Simulation summary

| crystal | symmetry | method | average bond length from W to its 11 closest atoms [Å] |
|---|---|---|---|
| TaNbW$_{2}$As$_{8}$ | No. 8 | DFT (r2SCAN) | 2.824 |